Within SevenNet-l3i5 (machine-learned potential), ordered Zr0.5Ti0.5Si(100) surface (Pmn2_1, #31) (thickness t = 7.5 Å) is found to have a surface energy of 1.8 J/m2.
Mn3Ir(10-10) surface (P6_3/mmc, #194) (thickness t = 8.9 Å) was studied in PBE (remark: doubtful), where its surface energy equals 2.7 J/m2.
Within PBE, Y2PtZn(110) surface (P4/mmm, #123) (thickness t = 5.0 Å) is found to have a surface energy of 1.0 J/m2.
rock-salt YSe(001) surface (Fm-3m, #225) (thickness t = 14.2 Å) was studied in PBEsol, where its surface energy equals 0.5 J/m2.
Within PET-OMat-S (machine-learned potential), EuCo2Si2(101) surface (I4/mmm, #139) (thickness t = 7.3 Å) is found to have a surface energy of 1.7 J/m2.
Within PBE, the (100) surface of Ni2GeSi (Pmn21) (5.1 Å film) is found to have a surface energy of 1.5 J/m2.
Within r²SCAN, AgCuNiSn(100) surface (Pmn2_1, #31) (thickness t = 6.7 Å) (remark: doubtful: it includes the strain energy of another functional's geometry) is found to have a surface energy of 1.1 J/m2.
BaCuInH6(110) surface (F-43m, #216) (thickness t = 8.1 Å) was studied in PBE (remark: doubtful: it includes the strain energy of another functional's geometry), where its surface energy equals 0.6 J/m2.
TiGeO4(001) surface (P2_1/c, #14) (thickness t = 7.4 Å) was studied in optB88-vdW (remark: doubtful: it includes the strain energy of another functional's geometry), where its surface energy equals 1.4 J/m2.
Within PET-MAD-S 1.6 (machine-learned potential), Ti3CN2(10-10) surface (P-3m1, #164) (thickness t = 10.4 Å) is found to have a surface energy of 3.4 J/m2.
Within PBE, the (010) surface of BeNi3Al2 (Cmmm) (18.0 Å film) is found to have a surface energy of 1.4 J/m2.
Cd3SSeTe(010) surface (Imm2, #44) (thickness t = 8.9 Å) was studied in Stillinger-Weber (force field), where its surface energy equals 0.7 J/m2.